Calculated properties

| compound | symmetry | theory | result |
|---|---|---|---|
| AlRh(BO3)2 | R-3 | G₀W₀@r2SCAN | smallest direct energy gap from single-shot GW with r²SCAN orbitals and eigenvalues 4.64 eV; energy difference between the lowest direct and fundamental quasiparticle gaps (G₀W₀, r²SCAN starting point) 0.12 eV |
| KSrRhH₆ | F4̄3m | DFT-r2SCAN | ε_elec from r2SCAN 3.43 |